Calculations on chalcopyrite zinc tin nitride in I-42d, tetragonal with PET-MAD-S 1.6 (machine-learned potential) yield a formation enthalpy of -0.1 eV per atom. With DFT-PBEsol, we obtain for RhNiF6 in R-3, rhombohedral (+2.4% biaxial strain in the (0001) plane) (remark: without LO-TO splitting) a top zone-centre optical mode of 558 cm⁻¹. With optB88-vdW, we obtain for Sn4HgSeTe4 in I4mm, tetragonal (on the lattice of PbSn4SeTe4) (remark: doubtful) a density of states within about 0.2 eV of the Fermi energy of 0.364 states/eV per atom. With DFT-r2SCAN, we obtain for Pt3Ru in Cmmm, orthorhombic a softest optical mode frequency at q = 0 (negative if unstable) of 80.67 cm⁻¹, an e-ph coupling constant of 0.593 and a mean free path of electrons at 300 K of 3.250 nm. With MACE-MPA-0 (machine-learned potential), we obtain for WV4Hf in F-43m, cubic a softest optical mode frequency at q = 0 (negative if unstable) of 109.6 cm⁻¹. With r2SCAN+SOC, we obtain for Nb2WHfC4 in Pmmm, orthorhombic a formation enthalpy of -0.6 eV per atom. With r2SCAN+D4, we obtain for BaMgS2O8 in R-3 a softest optical mode frequency at q = 0 (negative if unstable) of 101.6 cm⁻¹, a relative permittivity ε_r (electronic contribution, averaged over directions) of 2.654, a long-wavelength refractive index n_∞ averaged over polarisation directions of 1.629 and a linear birefringence (e-ray index minus o-ray index) of -0.030. Calculations on ZnMgCs2STe2 in Cm, monoclinic with DFT-PBEsol (remark: without LO-TO splitting) yield a top zone-centre optical mode of 381 cm⁻¹. With DFT-r2SCAN, we obtain for Ti2SiGeO8 in I-4m2 (remark: without LO-TO splitting) a top zone-centre optical mode of 980 cm⁻¹. With DFT-r2SCAN, we obtain for Sn8AuAgIr2 in I4/mmm, tetragonal a softest optical mode frequency at q = 0 (negative if unstable) of 55.51 cm⁻¹. Calculations on Al2AgLiS4 in I-4, tetragonal with HSE06+BSE yield a n at 589 nm including e–h interaction of 2.341. Calculations on HgMg3S3Te in Pmm2, orthorhombic with DFT-r2SCAN yield a hole conductivity effective mass (directional harmonic mean) of 0.515 m_0. Calculations on HgMgS2 in P3m1, trigonal with DFT-PBEsol yield a theoretical smallest direct gap of 0.557 eV. Calculations on AgCu2W in P4/mmm, tetragonal (on the lattice of WPd2Ag) with vdW-DF3-opt1 yield a density of states within about 0.2 eV of the Fermi energy of 0.601 states/eV per atom and an average electron speed at the Fermi level of 4.401 10⁵ m/s. With TASK, we obtain for PbB2ZrS3O3 in P1, triclinic an electron effective mass of 1.25 m_0. Calculations on BiSb3O6 in Pc, monoclinic with DFT-PBEsol yield a hole conductivity effective mass (directional harmonic mean) of 0.862 m_0, a Hill shear modulus of 24.90 GPa, a VRH Young's modulus of 58.03 GPa, a largest normal-mode wavenumber at the simulation cell's Brillouin-zone center of 638.6 cm⁻¹, a Bi2O3–Sb2O3 mixing energy (Pccn endmembers as reference) of -4.894 meV atom⁻¹ and a ν_H of 0.165.